{"formula": "SnGe3Si6", "sg": "Imm2", "case": "+3% biaxial strain in the (100) plane, other dimensions held", "xc": "PET-MAD-S 1.6 (machine-learned potential)", "remark": "without LO-TO splitting", "highest Γ-point phonon frequency [cm-1]": 454}